DFT results

low-density amorphous structure of InGaZnO4 at 5.53 grams per cubic centimetre, Zn atom (bonded to 4 O; 2.48 Å from the defect) at interstitial H (charge +1; as a hydroxyl; nearest metals Zn at 2.4 Å, Zn at 2.5 Å, Zn at 2.7 Å, In at 3.1 Å and Ga at 3.4 Å) by HSE06 on r²SCAN geometries (remark: such values missed their lab check; a learned potential made the glass; includes a lasting rearrangement of the glass) → nuclear quadrupole coupling constant C_Q of ⁶⁷Zn 17.7 MHz